Calculated properties

| compound | space group | system | functional | remark | result |
|---|---|---|---|---|---|
| amorphous In-Ga mixed oxide with a molar In-to-Ga ratio of 1:5 | - | O atom (neighbours Ga at 1.83 Å (which has 4 O), Ga at 1.95 Å (5 O), In at 2.07 Å (4 O); 2.74 Å from the defect) at an O vacancy (charge +2; the missing O was bonded to 1 In and 2 Ga; nearest metals Ga at 2.2 Å, Ga at 2.4 Å, Ga at 2.8 Å, Ga at 2.8 Å and In at 2.9 Å), broadening = 1 eV, energy calibrated to expt. ZnO peak | r2SCAN with half a core hole | not checked against measurements; a learned potential made the glass | absolute height of the 1st of 4 peaks in the oxygen K-edge absorption spectrum 1.18 Mb; O K-edge absorption cross section at the 2nd of 4 peaks 0.94 Mb; O K-edge NEXAFS cross section at the 3rd of 4 maxima 0.49 Mb; O K-edge absorption cross section at the 4th of 4 peaks 0.56 Mb |
| OH-terminated amorphous InGaZnO4 (6.9 OH nm⁻²) | - | band of the O-H stretch of OH bonded to Ga (one mode per cell) at the reacting site after the step O-MoO2Cl* + H2O → O-MoO2(OH)* + HCl (earlier: MoO2Cl2 binds at O-H and loses Cl as HCl), 1.2 nm² surface cell | r2SCAN+rVV10 | such values missed their lab check in r2SCAN+rVV10; one small patch, and a learned potential made the glass; the product may have lower forms | harmonic normal-mode frequency 3805 1/cm; 0→1 transition wavenumber (Morse oscillator estimate) 3619 1/cm; ω_harm (D in place of H) 2770 1/cm |
| Al diffusion along the Σ13 (31-40)[0001] symmetric tilt grain boundary in hcp Ru | - | - | RPBE | the same calculation in r2SCAN missed its lab check | activation energy for migration of the Al–vacancy pair on Ru sites along [0001] 1.46 eV; activation energy for migration of the Al–vacancy pair on Ru sites along [5-720] 1.55 eV; Em(Al_i) along [0001], interstitial or interstitialcy 1.24 eV; Em(Al_i) along [5-720], interstitial or interstitialcy 2.01 eV |
| reaction Co(CH3CH(CH2)NC(CH3)NCH(CH3)CH3)(iPr-amd)* → Co(iPr-amd)* + CH3CH(CH2)NC(CH3)NCH(CH3)CH3* on Co(0001) | - | iPr-amd: N,N'-diisopropylacetamidinate | r2SCAN+rVV10//rev-vdW-DF2 | the same calculation in rev-vdW-DF2 missed its lab check; its magnetic state may differ from rev-vdW-DF2's; the barrier may be far too high, as the path may not begin at the reactant's lowest pose | ETS − EIS, with the adsorbed reactant as initial state 0.55 eV |
| α-GeSe | - | zinc on the germanium site | hybrid DFT (HSE06) | a charge may not be stable | (0/2-) thermodynamic transition level below the conduction band edge 0.10 eV |
| α-AlF3(01-12) plus one AlF3 unit | - | ligand transfer F* + AlCl(CH3)2 → CH3* + AlFCl(CH3), which hands CH3 to the added Al atom (originally bonded to 5 F), 1.92 nm² supercell | rev-vdW-DF2//r2SCAN+rVV10 | r2SCAN+rVV10 missed its lab check on barriers; a higher saddle may lie on the way; a more strongly bound state lies off this path; the barrier may be largely the molecule's release from another site | overall activation energy with desorption included, taken as the largest climb from any state to a later one 1.81 eV |
| reaction Rh(acac)* + O* → Rh(CH3C(O)CHC(CH2)O)* + OH* on Rh(100) | - | acac: acetylacetonate | r2SCAN+rVV10//rev-vdW-DF2 | this method puts whole depositions too far uphill | ΔE of reaction with adsorbates at infinite separation -0.43 eV |
| a CuInP2S6-type monolayer of CuBiP2S6 | - | uniform polarization reversal at fixed lattice | HSE06 on r2SCAN+rVV10 geometries | not checked against measurements; not at this method's own saddle | polarisation switching barrier 199.52 meV per 10-atom cell |
| VSi2 | #180 | fluorine in an interstitial position, most favorable position, F surrounded by 1 Si and 2 V atoms | DFT (r2SCAN) | - | shortest F-Si interatomic distance 1.70 Å; shortest F-V interatomic distance 1.99 Å; separation of the fluorine atom from the closest ideal F-neighboring silicon lattice site 1.15 Å |
| TiSi2O6 with an amorphous structure | - | reaction Si-O + H2O → Si-OH + H-O of one molecule with one Si-O bond, for one representative 1.61 Å Si–O bond, attacked Si coordinated by 4 O, leaving O by 2 Si, Si–O–Si angle 134° | PBE0-D3(BJ) on r2SCAN+rVV10 geometries | the same calculation in r2SCAN+rVV10 missed its lab check on reaction energies; a learned potential made the glass; other bonds change too; the search is unsure in glasses with a metal; the attacked bond doesn't fully break; counted from a lower form of the glass | ΔEr with respect to the isolated gas molecule and the empty glass host (exothermic if < 0) 0.46 eV |
| MgO | Fm-3m | Al on Mg's site next to Sc on Mg's site, charge +1, spin 1/2, about C2v symmetry, nucleus: Al with 6 O at 1.93 to 1.99 Å, part of the defect, 3.02 Å from the atom with the most spin | hybrid DFT (HSE06) | the isotropic part lacks core polarization | isotropic hyperfine parameter a for ²⁷Al 66.3 MHz; ²⁷Al anisotropic hyperfine constant b (A∥ = a + 2b) 0.55 MHz |
| 3C-GaP | - | nitrogen on the phosphorus site next to sulfur on the phosphorus site, charge +1, Cs symmetry, local vibrational mode: the 3rd highest of 3 | HSE06 at r2SCAN's lattice | - | harmonic wavenumber for a supercell of 64 lattice sites with single-k-point sampling 471 1/cm |